DFT results

According to r2SCAN+U, Li3TiV4O8 (space group C2/m) has a formation enthalpy of -2.51 eV per atom. At the r2SCAN level, HfZn11Al (space group C2/m) shows a bulk elastic modulus of 107 GPa. According to r2SCAN, monoclinic Cs2CdV2O6Cl2 (space group Cm, No. 8) has a r²SCAN energy gap without spin-orbit interaction of 3.23 eV. At the r2SCAN level, Ba6Er2Ga4O15 (space group P2/c) shows a density of states effective mass for electrons of 0.48 m_e, a N_c at 300 K of 8.4e+18 cm^-3, a splitting between the lowest and second-lowest conduction bands of 0.17 eV, an effective mass of holes of 10 m_e, a hole DOS effective mass of 8.1 m_e and a valence-band effective DOS at 300 K of 5.8e+20 cm^-3. At the r2SCAN level, RhPdCuSn (space group F-43m) shows a closest Pd–Cu contact distance of 2.69 Å and a closest Rh–Sn contact distance of 2.69 Å. According to r2SCAN, orthorhombic Ca5Sn2 (space group Ibam, No. 72) has a formation enthalpy of -0.60 eV per atom. According to r2SCAN shifted to the HSE06 gap, BaAl2O4 (space group Pnma) has a refractive index n_a at 589 nm of 1.88, a refractive index along the b axis at 589 nm of 1.87 and a c-axis refractive index at 589 nm of 1.88. Experimentally, BaAl2O4 (P63) has a refractive index of 1.683 (at 589 nm). At the r2SCAN level, cubic Mg3Pt4B3 (space group I-43d, No. 220) shows a closest Pt–B contact distance of 2.22 Å and a closest Mg–B contact distance of 2.45 Å. At the r2SCAN shifted to the HSE06 gap level, orthorhombic Na2Li2B2O5 (space group Cmcm, No. 63) shows a refractive index in the long-wavelength limit of 1.55, an electronic dielectric constant of 2.40, a n(589 nm) of 1.56, a birefringence Δn at long wavelengths of 0.088, an optical birefringence at 589 nm of 0.092 and a V_d of 68. At the r2SCAN+rVV10 level, rhombohedral Rb3Ho3PaS8 (space group R-3m, No. 166) shows an average electron effective mass of 0.78 m_e. At the r2SCAN+rVV10 level, trigonal Cs3BaCa2Cl9 (space group P-3m1, No. 164) shows a splitting of the top two valence bands of 0.00 eV. At the r2SCAN level, orthorhombic La4Cu3Si (space group Pmm2, No. 25) shows a free-carrier plasma frequency of 1.94 eV, a v_F,rms of 2.08 ×10⁵ m/s, a ρ_0λ product of 31.1 ×10⁻¹⁶ Ω m², a minimum plasma frequency of 0.70 eV, a ħω_p (max) of 2.44 eV and a resistivity × MFP along the best axis of 20.7 ×10⁻¹⁶ Ω m². According to r2SCAN, ScHfCu2 (space group Fm-3m) has a free-carrier plasma energy without interband screening of 4.51 eV, a lowest plasmon energy ħω_pl of 13.50 eV, a Q_LSP (−ε′/ε″) at 633 nm of 0.11, an opaque-surface solar absorptance α_sol of 45 %, a visible light transmittance of a 10 nm film of 40 % and a ⟨ε_2^inter⟩ (800–2500 nm) of 28. According to r2SCAN+rVV10, triclinic C12H10N2O7S2Zn2 (space group P-1, No. 2) has a 24 component of the elastic stiffness tensor in Voigt notation of -4.0 GPa, a 25 component of the elastic stiffness tensor in Voigt notation of -2.2 GPa, a 26 component of the elastic stiffness tensor in Voigt notation of -7.4 GPa, a 34 component of the elastic stiffness tensor in Voigt notation of -7.1 GPa, a 35 component of the elastic stiffness tensor in Voigt notation of -8.1 GPa and a 36 component of the elastic stiffness tensor in Voigt notation of -3.1 GPa. According to r2SCAN, monoclinic Zr3Co2Ge4 (space group C2/m, No. 12) (remark: metallic, and in good metals electrons carry most of the heat) has a B/G of 1.86, a longitudinal wave velocity of 5.68 km/s, a shear-wave speed c_s of 3.18 km/s, a Debye velocity of 3.54 km/s, a Debye temperature T_D of 415 K and a minimum lattice contribution to the thermal conductivity of 1.0 W/m·K. According to r2SCAN, ScNiZn2 (space group F-43m) has a Sc 3d PDOS per atom integrated over occupied states of 2.4, a mean energy of the filled scandium 3d states measured from the Fermi level of -2.04 eV, a Ni 3d PDOS per atom integrated over occupied states of 9.0, a mean energy of the filled nickel 3d states measured from the Fermi level of -1.68 eV, a Zn 3d PDOS per atom integrated over occupied states of 9.9 and a mean energy of the filled zinc 3d states measured from the Fermi level of -7.47 eV. According to r2SCAN shifted to the HSE06 gap, Li2Mg5H12 (space group C2/m) has a lowest photon energy with direct absorption coefficient α_dir ≥ 1 μm⁻¹ of 3.74 eV, a computed onset–gap separation (E_onset − E_gap) of 0.88 eV, a lowest photon energy with direct absorption coefficient α_dir ≥ 10 μm⁻¹ of 4.91 eV, an absorption coefficient at 589 nm from direct transitions of 0.00 per μm and a limiting efficiency of a 0.5-micrometre-thick solar cell based on the direct absorption spectrum of 0.5 %. According to r2SCAN, orthorhombic NbB (space group Pnma, No. 62) has a volume-specific absorption cross-section σ_abs/V of a small sphere in H₂O (400–700 nm) of 12 μm²/μm³ and a volume-specific absorption cross-section σ_abs/V of a small sphere in H₂O (700–1350 nm) of 4.7 μm²/μm³. According to r2SCAN+rVV10, triclinic C13H14O6 (space group P-1, No. 2) has a computed bandgap energy of 3.59 eV. According to r2SCAN, YSc2Rh4Zn (space group R-3m) has a formation enthalpy of -0.88 eV per atom. At the r2SCAN level, triclinic Ni4CuZn7 (space group P-1, No. 2) shows a formation enthalpy of -0.15 eV per atom. According to r2SCAN, LaMnSi (space group P4/nmm) has a ⟨ε_2^inter⟩ (800–2500 nm) of 25. At the r2SCAN level, tetragonal CaMgAu (space group I4/mmm, No. 139) shows a magnitude of C_Q(Mg) of 5.24 MHz and a highest nuclear quadrupole resonance frequency of magnesium of 1.50 MHz. According to r2SCAN, ZrPdAl (space group P-62m) has a computed bandgap energy of 0.00 eV.